Computed values

With r²SCAN+rVV10, we obtain for W(NtBu)2(NMe2)2 adsorbed on β-Si3N4(0001) with 6.0 F and 6.0 NH per nm² (adsorbed without dissociation, 0.67/nm²) a net atoms-in-molecules (Bader) charge on the adsorbate of 0.05 e and a vacuum level shift upon adsorption of -0.18 eV.
Calculations on clean beta-phase Mo2N(001) substrate after NH3 adsorption (adsorbed without dissociation, 0.69/nm²) with r²SCAN+rVV10 (remark: the surface is metastable, as it has a lower form) yield a net atoms-in-molecules (Bader) charge on the adsorbate of 0.07 e and a ΔWF on adsorption of -0.51 eV.